Within RPBE on rescaled r²SCAN geometries, an unsupported 1.1-nm-thick nanosheet with (11-20) faces, made of Os in P6_3/mmc (thickness of 8 atomic planes) (remark: the relaxation wasn't fully converged; functionals differ widely on its moments) is found to have a density of states at the Fermi level of 1.20 states/(eV atom).